formula, space group, case, functional, remark, ionization potential [eV], observed
EuI₂, "Pnma, No. 62", "(001) surface plane, 8.2 Å film", HISS, -, 6.09, -
AlGa₂BAs₄, "Cm, No. 8", "(010) surface plane, 7.7 Å film", optPBE-vdW, -, 5.24, -
Zr2N2Se, P63/mmc, "(10-11) surface, 6.1 Å film", HISS, -, 6.81, -
YTaO4, Pmn21, "(110) surface, 9.7 Å film", r2SCAN+SOC, "doubtful: the cells may differ in a second way, such as a distortion that only some of them made, so their differences needn't come from the stated change", 5.94, -
Sb₆SSe₃Te₅, "Cm, No. 8", "free-standing 2D crystal, 2 layers", r2SCAN+D3(BJ), doubtful, 4.97, -
AgScTe₂, "P4̄2₁m, No. 113", "(001) surface plane, 18.2 Å film", LDA, -, 5.15, -
Bi₂O₂Se, "C2/c, No. 15", "(001) surface plane, 11.5 Å film", LDA, -, 6.16, "Bi2O2Se (I4/mmm): ionisation energy 5.1 eV (n-type, valence band level)"
Al₂Ga₃InP₆, "C2, No. 5", "(100) surface plane, 17.6 Å film", GGA-PBEsol, -, 5.43, -
Hf3Ti2S4Se6, -, sheet, TASK, -, 5.98, -
MgCd2S3, -, "(10-10) film, about 10 Å thick ({211} on the underlying cubic axes), with Zn for the outermost Cd", r²SCAN, -, 5.86, -
HfSeTe, "P2₁/m, No. 11", "free-standing 2D crystal, 2 layers", HSE06+D3(BJ), doubtful: this k-mesh is coarse for a metal, 5.20, -
CuNaBrI, "P3m1, No. 156", "(112̄0) surface plane, 10.8 Å film", HSE, -, 5.58, -
CdPb₂O₂I₂, -, "nitrogen substitutional on oxygen in a sheet, 1 in 10", r²SCAN, -, 5.80, -
HgSr₂AsSb, "Cmc2₁, No. 36", "(100) surface plane, 4.6 Å film", r²SCAN, -, 3.46, -
SrTiF6, R-3m, "(11-20) surface, 10.7 Å film", HSE, -, 10.93, -
PbK₂SSe, "P2₁/m, No. 11", "(010) surface plane, 10.8 Å film", HISS, -, 4.54, -
HfSSe, "C2/m, No. 12", "free-standing 2D crystal, 3 layers", vdW-DF-cx, -, 5.90, -
Sn₂PbTe₃, "Immm, No. 71", "(100) surface plane, 4.5 Å film", N12, -, 4.23, -
InAlBP3, P3m1, "(11-20) surface, 9.3 Å film", GGA-PBEsol, -, 5.07, -
SiAsS, "P1̄, No. 2", "free-standing 2D crystal, 1 layer", HSE06+D3, -, 6.06, -
Y₂Se₂Te, "Immm, No. 71", "(010) surface plane, 8.4 Å film", HSE12, -, 5.95, -
In2Ga4As3Sb3, P31m, "(10-10) surface, 12.7 Å film", r²SCAN, -, 4.85, -
In₂SSe₂, "C2/m, No. 12", "free-standing 2D crystal, 2 layers", r2SCAN+rVV10, -, 6.44, -
SbGaS₂Te, "Cc, No. 9", "(010) surface plane, 18.6 Å film", r²SCAN, -, 5.44, -
Cd₃Mg₂Se₂Te₃, "Imm2, No. 44", "(100) surface plane, 8.9 Å film", HISS, "doubtful: the cells may differ in a second way, such as a distortion that only some of them made, so their differences needn't come from the stated change", 6.27, -
Ca₂BaP₂, "P3̄m1, No. 164", "(101̄1) surface plane, 7.2 Å film", r2SCAN+D3(BJ)-ATM+SOC, -, 3.46, -
Ba2MgB2S6, C2/m, "(100) surface, 14.9 Å film", LDA, -, 4.43, -
Bi₂SSe₂, -, "neutral selenium monovacancy (6-fold site) in a sheet, 35-atom cell", WC, doubtful, 5.61, -
ordered Hf₀.₂₅Zr₀.₇₅S₂, -, "tellurium substitutional on sulfur (next to 3 Zr) in a sheet, 1 in 24", GGA-PBEsol, -, 6.12, -
Hf2ZrTiSe8, P2, "sheet, 2 layers", SOGGA, -, 5.33, -
CoTeBr, "C2/m, No. 12", "free-standing 2D crystal, 3 layers", LDA, -, 5.10, -
Nb₂TaO₆, "P4₂/mnm, No. 136", "(100) surface plane, 9.8 Å film", HSE, -, 5.66, -